| Formula | Space group | Method | Average Bader volume of Sr [Å³] | Average Bader volume of La [Å³] | Average Bader volume of Al [Å³] |
|---|---|---|---|---|---|
| SrLa3Al8 | R3m | r²SCAN | 18.7 | 24.0 | 22.5 |